Simulation summary

Crystal	Symmetry	System	Theory	Remark	Result
amorphous mixed oxide of indium, gallium and zinc in the atomic proportions 2:1:3	-	In atom (bonded to 5 O and 1 H; to 6 O without the defect; 1.96 Å from the defect) at an O vacancy holding one H (charge +1; as H on metal; the missing O was bonded to 1 In, 1 Ga and 1 Zn; nearest metals Zn at 1.9 Å, In at 2.2 Å, In at 3.0 Å, Zn at 3.1 Å and Zn at 3.1 Å)	HSE06 on r²SCAN geometries	such values missed their lab check, which had only other elements; a learned potential made the glass; includes a lasting rearrangement of the glass	¹¹⁵In quadrupolar coupling constant C_Q -278 MHz
zinc-blende-structure ZnS(110), clean	-	etch step XeF2(g) → F (on 1 Zn) + XeF (on 1 S) (XeF2 breaking its Xe-F bond), 1.22 nm² supercell	HSE06-D3(BJ)//r²SCAN+rVV10	not checked against measurements	intrinsic barrier from the adsorbed state 0.63 eV; ETS relative to the separated reactants 0.00 eV; reverse barrier 0.54 eV
α-Al2O3	R-3c	Mo(Al) defect, net spin moment: 0 μB for charge +3, 1 μB for charge +2	r²SCAN	-	ΔQ (+3/+2) 1.15 amu^½ Å; maximum atomic displacement between charge states +3 and +2 0.11 angstrom
Si(100)-(2×1), with one H on each dimer atom	-	band of the bend of SiH bonded to three Si (the lower in wavenumber of 2 such; 7 modes per cell) at the reacting site after the step Si-H* + Ir(acac)3 → Si-Ir(acac)2* + Hacac, 1.2 nm² cell	r²SCAN+rVV10	the product may have lower forms	position of the band's lowest-lying mode in the harmonic approximation 582 cm-1; maximum harmonic wavenumber among the band's modes 628 cm-1
cubic diamond (C)	-	Sn(C)–Va(C) complex, charge -1, spin 1/2, about C2h symmetry, nucleus: C with 4 C at 1.52 to 1.55 Å, 2.4 Å from the atom with the most spin, mean of 4 alike	HSE	-	carbon-13 contact hyperfine coupling 9.01 MHz; anisotropic ¹³C HFC A_aniso (A∥ = A_iso + 2A_aniso) 1.78 MHz; Voronoi spin population of the atom 0.012 electrons; atomic s spin population ρs (PAW sphere) 0.001 electrons; site-projected net spin of p character (PAW sphere) 0.009 electrons
uncovered (111) face of In2O3 in its bixbyite form	-	C atom (bonded to H, 2 C and Hf; one of 5 alike) of intact adsorbed HfCp(NMe2)3, areal coverage of 0.56 per square nanometer	PBEsol ΔSCF on r²SCAN+rVV10 geometries	not checked against measurements; at best metastable, as a reacted form is lower	C 1s ΔBE relative to C bound to H, 2 C and Hf in gaseous CpHf[N(CH3)2]3 0.07 eV
freestanding polar orthorhombic (Pmn2_1) HfO2 (011) slab with 5 cation layers	-	orientation indexed to a 3.4 × 5.1 × 3.8 Å cell, 1 HF taken up at each surface in every 43 Å² lateral cell, face naming from the as-cut polarization	one-shot HSE06 on r²SCAN+rVV10 orbitals and geometries	not checked against measurements	energy of the parent bulk crystal relative to the bulk monoclinic (P21/c) phase 136.2 meV per cation
parallel-stacked GaTe bilayer (GaSe structure) along the AbbA BccB → AbbA CaaC sliding path	-	site order: bottom to top, uppercase = anion	r²SCAN+rVV10	this method missed its lab check	FK-model width of a shear domain boundary 4.35 nm
TiCl4 adsorbed on Al-terminated Al3Ti(110) precovered with 5.7 C2H5 per nm²	-	1.4 nm² cell	rev-vdW-DF2	this method missed its lab check on clean surfaces; it binds differently on the clean surface	adsorption energy relative to that on the clean surface (positive = destabilized) 1.97 eV
first transition state in the aqueous cleavage of the Si-C bond of SiF3-C6H5 (a cluster model of a low-k film, as made or after a plasma) by acid hydrolysis with H3O⁺	-	3 further explicit waters, etchant at 1 mol/L, associative path; at this point: Si-O forms	ωB97M-V/SMD//B3LYP-D4	-	WBI of the Si–C bond to the leaving group 0.78; IAO-derived charge of the silicon center 1.96 e; intrinsic atomic orbital (IAO) charge of the departing carbon -0.47 e; WBI(Si–O, forming) 0.21
missing N atom near the interface of an Al2O3 film on Al0.25Ga0.75N(0001)	-	d = 1.5 Å into Al0.25Ga0.75N, interface 1: Ga-polar Al0.25Ga0.75N(0001)/Al2O3	HISS	one site in one model; a metastable level in HSE06; the defect moves or rebonds away from this site; a lower state of another sort isn't counted; the same calculation in HSE06 missed its lab check	+3/+2 CTL relative to the Al0.25Ga0.75N VBM 2.12 eV
Al	Fm-3m	dissolved Sb	r²SCAN	this method missed its lab check on differences between solutes	equilibrium vacancy-mechanism diffusion activation energy Q, measured from its lowest-energy site 1.17 eV
OH-terminated α-cristobalite SiO2(101) with 4.9 single Si-OH groups per nm²	-	band of the bend of OH bonded to Hf and Si (mixed with the Si-O stretch of O bonded to Hf and Si; 2 modes per cell) at the reacting site after the step O-HfBr3* + NH3 → O-HfBr2(NH2)* + HBr (earlier: HfBr4 binds at O-H and loses Br as HBr), 1.6 nm² surface cell	GGA-PBEsol	such values missed their lab check in r2SCAN+rVV10; another conformer than in r2SCAN+rVV10; the product may have lower forms	ω_harm (intensity-weighted mean) 1005 cm-1
CoSi	P213	free-standing 0.62 nm thick (110) film, 12 atomic layers, both faces Si-terminated and cut 0.58 Å above the next Co/Si layer, with 3.7 Cl atoms/nm² adsorbed in an ordered layer on the top face, 300 K, current along [1-10]	RPBE on rescaled r²SCAN geometries	not checked against measurements; functionals differ widely on its moments	ballistic-limit G/W 2.55 G₀/nm; ballistic conductance per unit area 0.313 ×10¹⁵ S/m²; ballistic conductance per unit area normalised by its bulk value 4.15; σ/σ_bulk (same constant τ) 4.61; G↑/(G↑ + G↓) in the ballistic limit (↑ = majority spin) 74 %; ballistic conductance relative to the clean film along the same crystal direction 0.919
Sb2Te3	-	Te recoil, tetradymite-type (R-3m), 3-fold Sb coordination of the PKA, 140 atoms, 0 K, r2SCAN+rVV10 lattice constants, PKA launched ~3° from the bond vector to one neighbour, 3° from the nearest PKA→neighbour bond vector, polar angle 53° from c, passing 0.2 Å from the Sb atom 3.0 Å along its path	r²SCAN molecular dynamics	not checked against measurements; may depend on the cell's size, as an interstitial ended nearer an image of its vacancy; a replacement chain ran right across the periodic cell, so a large crystal's damage may differ; from the kinematics of one head-on collision with a free atom	threshold H ion energy for any lasting displacement damage 1100 eV; threshold He ion energy for any lasting displacement damage 290 eV; threshold B ion energy for any lasting displacement damage 119 eV; threshold F ion energy for any lasting displacement damage 75.8 eV; threshold Ar ion energy for any lasting displacement damage 47.1 eV; threshold As ion energy for any lasting displacement damage 36.7 eV
Ga7AlAs8	F-43m	In on Ga's site, an ordered alloy, on the 24g site with 4 As neighbours at a mean 2.46 Å, in the growth that favours it most, with chemical potentials relative to the elements of 0 eV for In and -0.13 eV for Ga	r²SCAN with HSE06 band edges	not checked against measurements	E_f(q = 0, EF = E_VBM) 0.17 eV; formation energy with the Fermi level at midgap 0.17 eV
BH2 adsorbed on Rh(211) precovered with 1.7 acac per nm²	-	1.78 nm² cell, acac: acetylacetonate	RPBE//rev-vdW-DF2	the same calculation in rev-vdW-DF2 missed its lab check on clean surfaces; an adsorbed state may be short-lived	formation energy ΔEf with respect to gaseous BH3 and H2 -1.96 eV
amorphous InGaZnO4 with a low mass density of 5.53 g cm⁻³	-	O atom (bonded to 1 In and 2 Ga; 3.70 Å from the defect) at interstitial H (charge +1; as a hydroxyl; nearest metals In at 2.7 Å, In at 2.8 Å, In at 3.0 Å, Ga at 3.2 Å and Ga at 3.3 Å)	LAK on r²SCAN geometries	such values missed their lab check; a learned potential made the glass; includes a lasting rearrangement of the glass	NQCC C_Q for ¹⁷O 4.83 MHz
aqueous oxidation of the Si-Si bond of Si(OH)3-SiH2BH3⁻ (a cluster model of boron-doped silicon) by H2O2	-	oxidation by a one-step mechanism, 1 mol dm⁻³ etchant, 3 explicit water molecules added	ωB97M-V/SMD//B3LYP-D4	this method missed its lab check; the change with temperature is unreliable	Gibbs free energy barrier at 80 °C (largest rise from the reactants or any preceding minimum) 137.2 kJ mol⁻¹; log10 of the Eyring rate constant per bond (s⁻¹) at 80 °C and 1 M etchant -7.4
Si_Co at the CSL interface between B20-type CoSi(001) and Ru(0001)	-	0.96 nm² per antisite atom, 5:15 coincidence of surface unit cells, 11.6° in-plane rotation, strain in Ru of 2.5% and -1.4%	GGA-PBEsol	not checked against measurements; an idealized interface, with no sites tried inside the Ru; the interface was relaxed in a higher electronic state	E_seg,min (from a substitutional site in bulk CoSi, negative if bound) -2.39 eV
Si–Si bond rupture in aqueous medium with HF as the etching species (silicon represented by the cluster SiH2(SiH3)–SiH3)	-	extra explicit H2O: 4, etchant: 1 mol/L, pathway: direct, no adduct	LC-ωPBE-D3(BJ)/SMD//B3LYP-D4	this method missed its lab check	G_rel of the reactant complex (RC) at 25 °C, with the infinitely separated reactants set to zero 29.4 kJ mol⁻¹; Gibbs free energy of the transition state (Si–F formation, Si–Si cleavage and 3 H transfers) relative to the separated reactants at 25 °C 120.9 kJ mol⁻¹; Gibbs free energy change from the separated reactants to the product complex at 25 °C -30.5 kJ mol⁻¹
clean (100)-oriented TiN surface	-	O atom (in C5O5W; bonded to C) of the adsorbed product of the step W(CO)6 → W(CO)5* + CO*, areal coverage of 0.86 per square nanometer	r²SCAN on r²SCAN+rVV10 geometries	the program warned about the relaxation's electronic state; the product may have lower forms; a charge-transfer final state, so the main line may lie higher	atoms-in-molecules (AIM) charge on O with the core vacancy present and its charge counted -0.73 e; increase in the adsorbate's Bader electron population with the core hole (an overestimate of the charge transfer) 0.75
polar orthorhombic HfO2 (space group Pca2_1) with 3.12% of the cations replaced by Y and 1.56% of the anions replaced by H	-	fully relaxed, one Hf31YO63H special quasirandom structure (SQS), single-domain, x_1 along the long axis and x_3 along P, with P referenced to fluorite	HSE	not checked against measurements	elastic constant C44 97 GPa; elastic constant C55 89 GPa; elastic constant C66 131 GPa
rutile TiO2	-	Va(Ti) defect, N↑ − N↓ equivalent to 0 μB at q = -2 and 1 μB at q = -3, higher-lying local minimum at q = -3	DD-r²SCAN	one charge is never the lowest (negative U); depends on the cell's size	ΔQ (-2/-3) 1.33 amu^½ Å; maximum atomic displacement between charge states -2 and -3 0.09 angstrom
reaction RuO(cymene)* → Ru(cymene)* + O* on Ru(10-11)	-	cymene: p-cymene	harmonic transition-state theory on r²SCAN+rVV10//rev-vdW-DF2	the same calculation in rev-vdW-DF2 missed its lab check on barriers; an adsorbate's ring lies on the surface, and has nearly left its metal	log10(k1/s⁻¹), forward step, T = 200 °C 8.7; log10(k1/s⁻¹), forward step, T = 300 °C 9.5; log10(k1/s⁻¹), forward step, T = 400 °C 10.0
periclase (MgO)	-	F(O)–Ti(Mg) complex, charge 0, spin 3/2, about Cs symmetry, nucleus: O with 6 Mg at 2.10 to 2.13 Å, 3.58 Å from the atom with the most spin, mean of 2 alike	r²SCAN on HSE06 geometries	in a test radical the isotropic part was over 25% off the all-electron value	isotropic hyperfine interaction with the oxygen-17 nucleus -5.30 MHz; electron–nuclear dipolar coupling constant T for ¹⁷O (A∥ = A_iso + 2T) -0.52 MHz
Mn at the Ru(0001)/bilayer graphene coincidence interface	-	0.82 nm² per solute atom, 13:16 coincidence of surface unit cells, 13.9° in-plane rotation, strain in graphene of -1% and -1%	RPBE+D4	not checked against measurements; an idealized interface, with no sites tried inside the graphene; its dispersion energy is unsure; its electronic state is unsure	lowest segregation energy, referenced to a substitutional site in bulk Ru (negative values favour segregation) -0.45 eV
Mo	Im-3m	Au impurity on the (110) surface, referenced to substitutional Au on a mid-terrace Mo site in the topmost layer, unreconstructed stepped (5 4 -1) with 11.5 Å terraces and step edges parallel to [1-11], one Au every 8.1 Å along the step direction	r²SCAN+rVV10 on rescaled PBEsol geometries	not checked against measurements	site energy E_site of an impurity substituting for a host Mo atom in the step-edge row -0.31 eV; site energy for substitution of a top-layer Mo atom at the foot of the step 0.76 eV; site energy as a step-attached adatom (extra Mo atom referenced to the bulk) -0.26 eV; site energy of the solute adsorbed on the terrace, with a bulk reservoir for the extra molybdenum atom 0.15 eV
Hf in place of one Ni atom 3.4 Å below the ferromagnetic Ni(100) surface	-	-	RPBE on rescaled rev-vdW-DF2 geometries	the same calculation in rev-vdW-DF2 missed its lab check on pure metals	Hf-for-Ni substitutional energy E_subst (reference states: pure solid Hf, pure ferromagnetic solid Ni) -1.14 eV; energy of the impurity at this site relative to the same kind of site 5.2 Å deep (negative means more stable here) 0.01 eV
OsAl	Pm-3m	Ar migration by the interstitial mechanism	r²SCAN+rVV10 + harmonic transition-state theory on rescaled r²SCAN geometries and vibrations	not checked against measurements; the small cell strains the interstitial, raising its energy; the small cell strains the saddle, raising its energy; most of the impurity would be trapped at vacancies, so a measured diffusivity would be lower	log₁₀[D(100 °C)/(m² s⁻¹)] -13.3; log₁₀[D(400 °C)/(m² s⁻¹)] -10.6; log₁₀[D(800 °C)/(m² s⁻¹)] -9.3; diffusion activation energy Q (from the slope of the Arrhenius plot at 400 °C) 0.46 eV; log₁₀ of the diffusivity prefactor in m²/s at 400 °C -7.1
baddeleyite (ZrO2)	-	Si(Zr)–Va(O) complex, charge +1, spin 1/2, on the O site with 3 Zr at a mean 2.09 Å, about C1 symmetry, nucleus: Zr with 6 O at 2.04 to 2.35 Å, 3.82 Å from the atom with the most spin	r²SCAN on HSE06 geometries	hardly checked against measurements for such a metal; this charge is never the stable one; the orbital term is left out, and may be large; the isotropic part lacks core polarization; in a test radical the isotropic part was over 25% off the all-electron value	⁹¹Zr anisotropic hyperfine coupling constant b (A∥ = a + 2b) -11.2 MHz
solid Hf(C8H14NO2)2(NEt2)2 (C8H14NO2 has SMILES COCCN=C(C)C=C(C)[O-])	-	molecular crystal, space group P21/c, 4 formula units per primitive cell, hypothetical packing copied from the Zr analogue	rev-vdW-DF2	-	D_calc 1.521 g/cm^3; unique-axis lattice constant 11.276 angstrom